Calculated properties

Calculations on Cs6V2O7 (P21/c) with PBE+U yield a formation energy of -2.1 eV per atom. With HSE, we obtain for VTaTi2S8 (No. 35) a calculated band gap of 0.0 eV. With GGA-PBEsol, we obtain for Ti7C3N4 (No. 107) (+1% isotropic strain within the (001) plane) a density of states within about 0.4 eV of the Fermi level of 0.325 states/eV per atom, an energy relative to the unstrained cell of 3.792 meV/atom and a mean in-plane stress, positive in tension of 6.313 GPa. With SevenNet-0 (machine-learned potential), we obtain for TaSiC2 (No. 156) a lowest optical phonon at the zone centre (negative if imaginary) of 45.36 cm⁻¹.